Computed values

AM05 gives LiLaCdSb$_2$ (lithium lanthanum cadmium antimonide) (Pmmm) (remark: without LO-TO splitting) a highest Γ-point phonon frequency of 382 cm-1.
CHGNet 0.3.0 (machine-learned potential) predicts that HfNbV$_2$O$_8$ (hafnium niobium vanadium oxide) (P2) (remark: without LO-TO splitting) has a highest Γ-point phonon frequency of 724 cm-1.